* Ge₃Si₃N₈ [R3, rhombohedral]: PET-OMat-S (machine-learned potential) formation energy -0.54 eV per atom
* Zn₃GeS₄ [Pmm2, orthorhombic]: AM05 (remark: doubtful: it includes the strain energy of another functional's geometry) formation energy -0.50 eV per atom
* hafnium titanium copper silicide (HfTi₂Cu₄Si₄) [Imm2, orthorhombic], -1% (010) biaxial strain: CHGNet 0.3.0 (machine-learned potential) energy relative to the unstrained cell 1.728 meV/atom, mean in-plane stress, positive in tension -1.968 GPa
* Ta₄CrMn₃ intermetallic [P4/mmm, tetragonal]: rMS-RPBEl density of states within about 0.2 eV of the Fermi level 0.430 states/eV per atom, spin polarisation near the Fermi level -32.65 %, largest spin moment on one atom 0.585 μB
* lanthanum ruthenium chromium silicide (LaRuCrSi₂) [I4̄m2, tetragonal]: r2SCAN elastic constant C13 75.39 GPa, elastic constant C33 152.7 GPa, elastic constant C44 83.47 GPa, largest spin moment on one atom 2.808 μB, Poisson's ratio (Hill average) 0.245, longitudinal speed of sound in a polycrystal 5.691 km/s
* NaNCO [R3m, rhombohedral], under 4 GPa pressure: GLLB-SC computed smallest direct gap 8.252 eV
* Pt₂S₃Te [P1̄, triclinic], under 1 GPa pressure: SevenNet-l3i5 (machine-learned potential) (remark: doubtful: it relaxed to a cell whose proportions differ from the given one's by over 8%) volume 21.7 Å³ per atom
* sodium aluminum sulfide (NaAlS₂) [R3m, rhombohedral]: r2SCAN mean electron effective mass 0.45 electron masses